First-principles data

rev-vdW-DF2 gives a sheet of NiP2SnSe6 in C2 (2 layers) a mean NN distance of 2.347 Å, an out-of-plane distance between the outermost atoms of 10.05 Å and an avg. interlayer spacing of 6.620 Å.
PBE gives the (10-10) surface of Sc2VN3 in P-3m1 (8.0 Å film) a mean NN distance of 2.043 Å, a distance between the top and bottom atomic planes of the slab of 6.851 Å and a shortest nearest-neighbor distance of 1.856 Å.
PBE predicts that a (100) slab of ZnZr2 (thickness of about 8 Å, with substitution of the outermost Zn by Cu) has a mean NN distance of 2.865 Å, an out-of-plane distance between the outermost atoms of 6.330 Å and a nearest-neighbour distance from a substitution site to the rest of the slab of 2.795 Å.
PBE predicts that a GaCsS2-mC16(001) slab (8.3 Å thin film) has a mean NN distance of 2.579 Å, a distance between the top and bottom atomic planes of the slab of 7.336 Å and a shortest nearest-neighbor distance of 2.141 Å.
PBEsol predicts that a TiHfGeSi3(100) slab in C2, No. 5 (4.3 Å thin film) has a mean NN distance of 2.516 Å, a distance between the top and bottom atomic planes of the slab of 2.858 Å and a shortest nearest-neighbor distance of 2.458 Å.
PBEsol gives a sulfur(11-20) slab in Pm-3m, No. 221 (5.3 Å thin film) a mean NN distance of 2.413 Å, a distance between the top and bottom atomic planes of the slab of 3.226 Å and a shortest nearest-neighbor distance of 2.413 Å.
PBEsol gives a NbTaAsP(100) slab in Imm2, No. 44 (5.0 Å thin film) a mean NN distance of 2.475 Å, a distance between the top and bottom atomic planes of the slab of 3.694 Å and a shortest nearest-neighbor distance of 2.363 Å.
PBEsol gives a Na3As-type rubidium antimonide(0001) slab (22.3 Å thin film) a mean NN distance of 3.667 Å, a distance between the top and bottom atomic planes of the slab of 20.37 Å and a shortest nearest-neighbor distance of 3.629 Å.
PBEsol gives a rock salt hafnium carbide(001) slab (13.9 Å thin film) a mean NN distance of 2.261 Å, a distance between the top and bottom atomic planes of the slab of 11.55 Å and a shortest nearest-neighbor distance of 2.206 Å.
PBE gives a corundum-type gallium oxide(0001) slab (6.8 Å thin film) a mean NN distance of 1.887 Å, a distance between the top and bottom atomic planes of the slab of 4.560 Å and a shortest nearest-neighbor distance of 1.798 Å.
PBEsol predicts that the (110) surface of zircon-type LuPO4 in I41/amd (7.2 Å film) has a mean NN distance of 1.664 Å, a distance between the top and bottom atomic planes of the slab of 6.618 Å and a shortest nearest-neighbor distance of 1.539 Å.
PBEsol predicts that a Si2CGe(100) slab in Pmn2_1, No. 31 (10.2 Å thin film) has a mean NN distance of 1.991 Å, a distance between the top and bottom atomic planes of the slab of 9.661 Å and a shortest nearest-neighbor distance of 1.801 Å.
PBEsol predicts that an AlInPAs(11-20) slab in R3m, No. 160 (4.1 Å thin film) has a mean NN distance of 2.390 Å, a distance between the top and bottom atomic planes of the slab of 2.867 Å and a shortest nearest-neighbor distance of 2.299 Å.
PBEsol predicts that the (010) surface of FeB4 in Pnnm (10.5 Å film) (remark: doubtful) has a mean NN distance of 1.739 Å, a distance between the top and bottom atomic planes of the slab of 9.936 Å and a shortest nearest-neighbor distance of 1.630 Å.
PBEsol predicts that a L11 CuNi(11-20) slab (7.4 Å thin film) has a mean NN distance of 2.395 Å, a distance between the top and bottom atomic planes of the slab of 6.138 Å and a shortest nearest-neighbor distance of 2.337 Å.
r2SCAN predicts that the (11-20) surface of SnGeSeTe in R3m (6.3 Å film) has a mean NN distance of 2.642 Å, a distance between the top and bottom atomic planes of the slab of 4.211 Å and a shortest nearest-neighbor distance of 2.532 Å.
PBEsol predicts that a rock salt lead telluride(001) slab (16.1 Å thin film) has a mean NN distance of 3.109 Å, a distance between the top and bottom atomic planes of the slab of 12.86 Å and a shortest nearest-neighbor distance of 3.046 Å.
r2SCAN gives a CuBiSeO(100) slab in P4/nmm, No. 129 (5.8 Å thin film) a mean NN distance of 2.297 Å, a distance between the top and bottom atomic planes of the slab of 4.417 Å and a shortest nearest-neighbor distance of 2.171 Å.
PBEsol gives a SnInAu(0001) slab in R-3m, No. 166 (7.6 Å thin film) a mean NN distance of 2.832 Å, a distance between the top and bottom atomic planes of the slab of 5.650 Å and a shortest nearest-neighbor distance of 2.812 Å.
PBEsol predicts that a tantalum disilicide(001) slab in I4/mmm, No. 139 (16.3 Å thin film) has a mean NN distance of 2.602 Å, a distance between the top and bottom atomic planes of the slab of 14.48 Å and a shortest nearest-neighbor distance of 2.531 Å.
PBE predicts that a Nb2TaP3(11-20) slab in P-6m2, No. 187 (6.7 Å thin film) has a mean NN distance of 2.482 Å, a distance between the top and bottom atomic planes of the slab of 5.067 Å and a shortest nearest-neighbor distance of 2.458 Å.
PBEsol predicts that a WVCN(11-20) slab in R3m, No. 160 (9.0 Å thin film) has a mean NN distance of 1.984 Å, a distance between the top and bottom atomic planes of the slab of 7.779 Å and a shortest nearest-neighbor distance of 1.891 Å.
PBE gives the (110) surface of InLiO in P4/mmm (6.4 Å film) a mean NN distance of 2.130 Å, a distance between the top and bottom atomic planes of the slab of 4.676 Å and a shortest nearest-neighbor distance of 1.959 Å.
PBEsol gives the (100) surface of TiCoNiSi2 in I-4m2 (5.4 Å film) a mean NN distance of 2.291 Å, a distance between the top and bottom atomic planes of the slab of 3.979 Å and a shortest nearest-neighbor distance of 2.177 Å.